Simulation summary

formula	space group	case	method	remark	result
O interstitial near the amorphous HfO$_2$/amorphous InGaZn$_4$O$_7$ interface	-	within the a-InGaZn$_4$O$_7$ film, 5.1 Å away from interface no. 2, (2 Ga, 2 Zn)-coordinated at net charge 0, (2 Ga, 2 Zn)-coordinated at net charge -2	HSE06	one site in one model; the defect moves or rebonds away from this site; this method missed its lab check	U_eff = E(q+1) + E(q−1) − 2E(q) at q = -1 -0.62 eV
the reaction SiHCl3* → SiCl3* + H* on Si-terminated tetragonal MoSi2(112) precovered with 2.4 (CH3)3CN per nm²	-	1.65 nm² cell	rev-vdW-DF2	the barrier may be too low, as DFT didn't follow the whole path	breaking Si-H bond distance at the TS 1.97 angstrom; imaginary frequency of the transition state (magnitude, rigid slab) 788 cm⁻¹; transition-state net Bader charge of the adsorbate -0.54 e; ZPE correction to E$_a$,fwd -0.14 eV
amorphous ternary oxide containing indium and zinc in a mole ratio of 1 to 2	-	O atom (bonded to 1 In and 2 Zn; 3.68 Å from the defect) at an O vacancy holding one H (charge -1; as H on metal; the missing O was bonded to 2 In and 2 Zn; nearest metals Zn at 1.9 Å, In at 2.1 Å, In at 2.3 Å, Zn at 2.7 Å and Zn at 3.2 Å)	LAK on r2SCAN geometries	such values missed their lab check; a learned potential made the glass; it may ionize in a larger cell; metals trap two of the electrons, and in HSE06 such forms are almost never as stable as charge +1	¹⁷O quadrupole coupling C_Q (eQV_zz/h) 4.58 MHz
rutile SnO$_2$	-	Cr-for-Sn substitution, charge -1, spin 3/2, about D2h symmetry, nucleus: Cr with 6 O at 2.02 to 2.03 Å, part of the defect and with the most spin	DD-PBE0 on HSE06 geometries	not checked against measurements	⁵³Cr quadrupolar coupling constant C$_Q$ -3.49 MHz
4H-polytype SiC(0001) carrying one OH on every surface Si atom	-	reaction O-H* + ZnEt2 → O-ZnEt* + C2H6 (first ligand exchange), A$_{cell}$ = 0.98 nm²	r2SCAN+rVV10	on the hexagonally stacked one of this polytype's two terraces	ZPE correction to the activation energy relative to the adsorbed state -0.12 eV; ΔZPE‡ relative to the separated reactants -0.11 eV; zero-point energy correction to the adsorption energy before reaction 0.01 eV; zero-point vibrational energy (ZPVE) correction to the energy of reaction, from separated reactants to separated products 0.01 eV
polar orthorhombic (Pca21) Hf$_{0.25}$Zr$_{0.75}$O$_2$ with Y on 6.25% of the cation sites and compensating vacancies on 1.56% of the O sites	-	σ = 0, Zr$_{23}$Hf$_7$Y$_2$O$_{63}$ SQS (one configuration), lowest path found for P reversal of 32 f.u., no constraint on the path	HSE06 on r2SCAN+rVV10 geometries	-	computed band gap (at the transition state) 5.31 eV
vitreous GeSe$_2$	-	reaction Ge-Se + NH3 → Ge-NH2 + H-Se of one molecule with one Ge-Se bond, local geometry of one site selected for a low transition state: Ge–Se 2.37 Å, Ge–Se–Ge 101°, 4 Se nearest neighbours at the attacked Ge, 2 Ge at the leaving Se	transition-state theory on r2SCAN+rVV10	not checked against measurements; a learned potential made the glass; may be several orders of magnitude too high; a higher saddle may lie on the way; no tunnelling or back reaction	log10 rate coefficient (s⁻¹, molecule already at the bond, 25 °C) 2.8; log10 of the reaction rate per bond in s⁻¹ at 25 °C, in equilibrium with the gas at 1 bar 0.5
clean (110) surface of InSb	-	reaction Ga(CH3)3(g) → Ga(CH3)2* + CH3* (dissociative adsorption; Ga(CH3)2 goes to the Sb atom and CH3 to the In atom) at two bonded surface atoms (bare In and bare Sb), in-plane supercell area 1.80 nm²	r2SCAN+rVV10	-	ZPE correction to the activation barrier, relative to the adsorbed state 0.01 eV; zero-point correction to E$_{TS}$, with the separated reactants as the zero of energy 0.04 eV; zero-point energy correction to the adsorption energy before reaction 0.04 eV; zero-point vibrational energy (ZPVE) correction to the reaction energy of the product relative to the separated reactants 0.03 eV
HfO2	Pca21	Sc on Hf's site, charge +1, spin 1, about C1 symmetry, nucleus: O with 3 Hf at 2.03 to 2.23 Å, 2.57 Å from the atom with the most spin	DD-PBE0 on HSE06 geometries	a lower, rearranged state exists; the electron may be partly the host's own	isotropic hyperfine parameter a for ¹⁷O -6.93 MHz; electron–nuclear dipolar coupling constant T for ¹⁷O (A∥ = A$_{iso}$ + 2T) -8.55 MHz; C$_Q$(¹⁷O) 2.15 MHz; Voronoi atomic spin population ρ 0.099 electrons
H/Ge(100)-(2×1) (1 ML, one H per dimer atom)	-	C atom (in C9H17N2Zr; bonded to 3 H and N; one of 4 alike) of the adsorbed product of the step Ge-H* + ZrCp(NMe2)3 → Ge-Zr(C5H5)(NMe2)2* + HNMe2, surface concentration Γ = 0.78 nm⁻²	PBEsol ΔSCF on r2SCAN+rVV10 geometries	its lab check passed, but had no case like this; the product may have lower forms	C 1s binding energy (referenced to the vacuum level of the adsorbate-free surface, calibrated to one measured line) 290.44 eV
alpha-Al$_2$O$_3$	#167	C-Cl pair (C$_{\mathrm{O}}$–Cl$_{\mathrm{O}}$), charge 0, spin 1/2, about C1 symmetry, nucleus: Al with 3 O at 1.76 to 1.87 Å, 1 C at 1.97 Å and 1 Cl at 2.19 Å, 1.97 Å from the atom with the most spin	PBEsol on HSE06 geometries	-	²⁷Al C$_Q$ 11.1 MHz; Voronoi atomic spin population ρ 0.023 electrons
4-atom Ti cluster on CH$_3$-terminated Si(111), with one CH$_3$ per top-layer Si atom	-	most stable cluster geometry obtained, surface reaction not included	PBEsol	the same calculation in r2SCAN+rVV10 missed its lab check; a much lower form may have been missed; rests on an intact structure that is metastable against reacting with the surface; the flat form may be barely stable, or a saddle	formation energy per atom with respect to bulk metal 2.87 eV; E$_{bind}$ per atom, free-atom reference (positive = stable) 2.95 eV
Al(CH$_3$)$_3$(ads) on (Al,Co)-terminated CoAl(110) with CH$_3$(ads) already present at 6.6 nm⁻²	-	slab cell with a surface area of 0.91 nm²	rev-vdW-DF2	this method missed its lab check on clean surfaces	binding energy to the surface (negative if bound) -0.53 eV
*Hf(NH$_3$)I$_2$ → *Hf(NH$_3$)I + *I on the Hf/N-terminated HfN(100) facet	-	-	rev-vdW-DF2	this method missed its lab check; the top lies below the separated reactants or products	activation energy (E$_a$) relative to the adsorbed reactant state 0.44 eV
α-cristobalite SiO2(101) with 4.9 NH2 per nm²	-	band of the Si-N stretch of NH2 bonded to Hf and Si (2 modes per cell) at the reacting site after the step N-H* + HfCl4 → N-HfCl3* + HCl, 1.6 nm² cell	r2SCAN+rVV10	such values missed their lab check in r2SCAN+rVV10; one of several forms of this termination; the product may have lower forms	harmonic wavenumber of the lowest mode in the band 824 cm⁻¹; highest harmonic normal-mode frequency within the band 842 cm⁻¹
wurtzite GaN	P63mc	interstitial P, neutral, 1 unpaired electron, 1e20 defects/cm³	r2SCAN + T-matrix and Boltzmann transport	this method missed its lab check; leaves out scattering by the defect's spin or reorientation	phonon thermal conductivity normal to the c-axis at 300 K 96.6 W/(m·K); phonon thermal conductivity parallel to the c-axis at T = 300 K 104 W/(m·K)
F-covered Nb(110) at a coverage of 13.0 F atoms/nm², starting from the clean surface	-	removal of one surface atom as Nb(g), 0.92 nm² slab cell	RPBE//r2SCAN+rVV10	not checked against measurements; an upper bound	energy cost of removal at the easiest site found, with any ligands abstracted from the surface 7.95 eV
Mg-doped monoclinic ZrO$_2$ (P21/c) with 3.12% of cation sites doped, charge-compensating O vacancies on 1.56% of O sites and uncompensated O vacancies on a further 1.56%	-	fully relaxed Zr$_{31}$MgO$_{62}$ supercell, one special quasi-random structure	PBEsol	not checked against measurements	smallest pseudocubic lattice constant 5.131 angstrom; intermediate edge length of the pseudocubic cell 5.198 angstrom; longest pseudocubic axis 5.292 angstrom
amorphous ternary oxide containing indium and zinc in a mole ratio of 1 to 5	-	O atom (bonded to 3 Zn; to 4 Zn without the defect; 3.20 Å from the defect) at an O vacancy holding one H (charge +1; as H on metal; the missing O was bonded to 4 Zn; nearest metals Zn at 1.9 Å, Zn at 2.0 Å, Zn at 2.1 Å, Zn at 2.1 Å and Zn at 3.5 Å)	r2SCAN	not checked against measurements; a learned potential made the glass; without the cell's charged background, about 0.2 eV higher per unit of positive charge; with the core hole its sign may differ	initial-state O 1s binding energy relative to the average for oxygen in the defect-free film -0.14 eV; initial-state O 1s core-level binding energy shift relative to the same atom in the defect-free structure -0.34 eV
amorphous ternary oxide containing indium and gallium in a mole ratio of 1 to 2	-	O atom (bonded to 3 In; to 4 In without the defect; 3.59 Å from the defect) at an O vacancy (charge 0; the missing O was bonded to 1 In and 2 Ga; nearest metals In at 1.7 Å, Ga at 1.8 Å, Ga at 2.8 Å, Ga at 3.1 Å and In at 3.3 Å)	r2SCAN	not checked against measurements; a learned potential made the glass; includes a lasting rearrangement of the glass; with the core hole its sign may differ	initial-state O 1s binding energy relative to the average for oxygen in the defect-free film -0.95 eV; initial-state O 1s core-level binding energy shift relative to the same atom in the defect-free structure -0.45 eV
c-[C(CH$_3$)CH(O)CHCCH]* + O* → c-[C(CH$_3$)CCCHCH(O)]* + OH* on Ir(100)	-	-	rev-vdW-DF2	not checked against measurements	ΔE$_{rxn}$ (species adsorbed separately) -0.12 eV
amorphous In-Ga oxide (In:Ga = 2:1)	-	In atom (bonded to 5 O and 1 H; to 5 O without the defect; 1.88 Å from the defect) at interstitial H (charge -1; as H on metal; nearest metals Ga at 1.8 Å, In at 1.9 Å, Ga at 2.5 Å, Ga at 2.9 Å and Ga at 3.1 Å)	LAK on r2SCAN geometries	such values missed their lab check, which had only other elements; a learned potential made the glass; usually not the lowest form at this charge	¹¹⁵In C_Q 287 MHz
amorphous ternary oxide containing indium and gallium in a mole ratio of 3 to 1	-	O atom (bonded to 3 In and 1 Ga; 2.63 Å from the defect) at an O vacancy holding one H (charge +1; as H on metal; the missing O was bonded to 3 In and 1 Ga; nearest metals In at 2.1 Å, Ga at 2.2 Å, In at 2.2 Å, In at 2.5 Å and In at 3.4 Å)	r2SCAN	not checked against measurements; a learned potential made the glass; without the cell's charged background, about 0.2 eV higher per unit of positive charge; with the core hole its sign may differ	initial-state O 1s binding energy relative to the average for oxygen in the defect-free film -0.24 eV; initial-state O 1s core-level binding energy shift relative to the same atom in the defect-free structure 0.35 eV
wurtzite-type Al$_{0.86}$B$_{0.14}$N(0001) capacitor with Ti-terminated TiN(111) electrodes at zero bias	-	monodomain film with 8 cation planes, chemically ordered with the minority cation in zigzag chains, lattice mismatch taken up by straining the rocksalt TiN	PBEsol on r2SCAN+rVV10 geometries	not checked against measurements; an interface reacted	out-of-plane electric field in the film (negative when opposite to the polarization) 2.3 MV/cm
amorphous-phase In$_2$O$_3$	-	In atom (neighbours O at 2.04, 2.10, 2.10 and 2.32 Å; nearest metal In at 3.16 Å; 1.62 Å from the defect) at an O vacancy with one H 3.3 Å away (charge 0; as H on metal; the missing O was bonded to 3 In; the metals nearest to the vacant site are In at 1.6 Å, In at 2.1 Å, In at 2.4 Å, In at 3.1 Å and In at 3.8 Å)	HSE06 on r2SCAN geometries	not checked against measurements; a learned potential made the glass; this method's Ga and In couplings were 30 to 70% too small in two measured radicals; the isotropic part lacks core polarization; this form is never the stable one in HSE06	A$_{iso}$(¹¹⁵In) 1355 MHz; smallest-magnitude principal value of the ¹¹⁵In hyperfine tensor 1301 MHz; middle eigenvalue of the In-115 hyperfine matrix (ordered by magnitude) 1306 MHz; ¹¹⁵In HFCC (largest-magnitude principal component) 1458 MHz
amorphous Ga-Zn oxide (Ga:Zn = 1:2)	-	Zn atom (bonded to 4 O; to 3 O without the defect; 3.66 Å from the defect) at an O vacancy holding two H (charge 0; as two H on metals; the missing O was bonded to 2 Ga and 1 Zn; nearest metals Zn at 1.7 Å, Ga at 2.3 Å, Ga at 2.3 Å, Zn at 3.4 Å and Ga at 3.4 Å)	HSE06 on r2SCAN geometries	such values missed their lab check; a learned potential made the glass; the sign means little, as η is near 1	QCC C_Q for Zn-67 31.5 MHz
the aqueous cleavage of the Si-O bond of Si(CH3)(OH)2-OSiH3 (a cluster model of a low-k organosilicate) by water	-	1 further explicit water, in pure water, direct path with no adduct	ωB97M-V/C-PCM//B3LYP-D4	this method missed its lab check; the change with temperature is unreliable	common logarithm of the transition-state theory (TST) rate per bond per second in pure water at 80 °C -7.9; common logarithm of the transition-state theory (TST) rate per bond per second in pure water at 160 °C -5.6
Al(CH3CH(CH2)CH3)3 adsorbed on Al/Sc-terminated Al3Sc(111) precovered with 2.0 (MeCp) per nm²	-	2.03 nm² cell	rev-vdW-DF2	-	Bader net charge Q$_{ads}$ -0.33 e; ΔΦ$_{ads}$ 0.04 eV; highest harmonic wavenumber of the adsorbate 3016 cm⁻¹
V_N + H near the Al$_2$O$_3$/GaN(0001) interface	-	1.5 Å deep in GaN, interface 1, Ga-face (0001) GaN/Al$_2$O$_3$	TASK	one site in one model; one charge is only metastable; the passivant doesn't stay bonded at the defect; includes a wider rearrangement of the stack; its depth differs with its charge; the same calculation in HSE06 missed its lab check	+3/+2 trap level above the GaN valence band edge -0.12 eV
bare Cu(111)	-	band of the antisymmetric Si-C stretch of CH3 bonded to Si (mixed with the rock of CH3 bonded to Si; 2 modes per cell) at the reacting site after the step SiMe3(NMe2) → SiMe3* + NMe2*, 0.9 nm² cell	PBEsol	the product may have lower forms	average interatomic distance in the bonds that stretch 1.897 angstrom
zincite (ZnO)	-	C-for-O substitution, net magnetization 0 μB (q = +6), 1 μB (q = +5), metastable geometry for q = +6	HSE06	one charge is never the lowest (negative U); an unsure charge correction; one vibration describes it poorly; from an extrapolated curve; such barriers missed their lab check, and real ones can be far lower	Marcus electron-capture barrier, q = +6 0.02 eV; Marcus activation energy for hole capture by the defect in charge state +5 0.04 eV
ZrO$_2$($\bar{1}$11) (monoclinic, hydroxylated, 4.5 bridging OH/nm²)	-	band of the Zr-O stretch of O bonded to Hf and Zr (mixed with the antisymmetric Zr-O stretch of O bonded to Hf and three Zr; one mode per cell) at the reacting site before the step O-H* + O-HfCl3* → (O)2HfCl2* + HCl (earlier: HfCl4 binds at O-H and loses Cl as HCl), 1.3 nm² per periodic cell	r2SCAN+rVV10	less sure, as it couples to atoms that were held	proportion of the band due to the named motion 58 %